First-principles data

Formula; Space group; Case; Method; Result; experimental value
orthorhombic Ca3Al6N8; Pbam, orthorhombic; -; r²SCAN; "shear modulus 95 GPa; Young's modulus 233 GPa"; -
tetragonal Sc4RuGa3; P4/mmm, tetragonal; -; r²SCAN; energy of formation -0.69 eV per atom; -
m-GaTe; -; -; r²SCAN; "electron-phonon coupling λ with 0.05 electrons per atom in r2SCAN 1.00; logarithmic mean energy of the phonons that couple with 0.05 electrons per atom in r2SCAN 7.0 meV; superconducting temperature by anisotropic theory with 0.05 electrons per atom in r2SCAN 5.9 K; superconducting temperature with 0.05 electrons per atom in r2SCAN 5.7 K"; -
cubic RuGe; Pm-3m, cubic; -; r²SCAN; "density 10.58 g/cm³; cohesive energy 5.30 eV/atom; states at Fermi level 0.182 per eV per atom"; -
orthorhombic ZnGeAs2; Pmc21, orthorhombic; -; r2SCAN+rVV10; "shear modulus 43 GPa; Young's modulus 107 GPa"; -
ZrV2; I41/amd; -; r²SCAN; "root-mean-square Fermi velocity 1.22 10⁵ m/s; plasma frequency along a 1.10 eV; plasma frequency along b 1.10 eV; plasma frequency along c 1.77 eV"; -
monoclinic Cs3SrSiS4I; P21/c, monoclinic; -; DD-RSH-CAM with spin-orbit coupling; computed excess of the least direct gap over the band gap by DD-RSH-CAM 0.00 eV; -
trigonal Sc2Ge5Te9; P31m, trigonal; -; HSE06; computed band gap 0.00 eV; -
monoclinic TaWNi2B2; P21/m, monoclinic; -; r²SCAN; bulk modulus 312 GPa; -
PdBr2; R-3; -; r²SCAN; "density 5.20 g/cm³; energy above competing phases -66 meV/atom; cohesive energy 2.68 eV/atom"; "PdBr2 (P21/c): cohesive energy 2.47 eV per atom (heats of formation); PdBr2 (amorphous): density 5.173 g/cm³ (288 K)"
NaNbSe2; P63/mmc; -; r2SCAN+rVV10; computed band gap 0.69 eV; -
tetragonal CdMnO2; I-42d, tetragonal; -; r2SCAN+U; "computed least direct gap 0.26 eV; computed band gap with spin-orbit coupling 0.19 eV"; -
CoPt2; I4/mmm; double counting: fixed, bands: r2scan, kelvin: 600; r2SCAN+DMFT at 600 K with a fixed double counting, paramagnetic, with an assumed rate for phonons; resistivity at 600 K by DMFT 30 μΩ cm; -
K4(O2)Br2; I4/mmm; element: O, hole: whole; r2SCAN, with a whole hole; "first inflection of the O K edge with a whole hole 531.3 eV; first peak of the O K edge with a whole hole 531.7 eV; cross-section at the first peak of the O K edge with a whole hole 4.160 Mb; tallest peak of the O K edge with a whole hole 531.7 eV"; -
tetragonal Be3Al2SiS8; P-4, tetragonal; -; r²SCAN; volume 18.0 Å³ per atom; -
orthorhombic CaAlO(BO3); Ccc2, orthorhombic; -; HSEsol; "computed least direct gap 6.59 eV; density 2.65 g/cm³; energy above competing phases 24 meV/atom"; -